First-principles data

Within MS-B86bl, tetragonal Ni5Pd (P4/mmm) (magnetic ordering: ferromagnetic) is found to have a net magnetization of 0.64 μB/atom.
Within TPSS, trigonal CoMn (P3m1) is found to have a net magnetization of 0.78 μB/atom.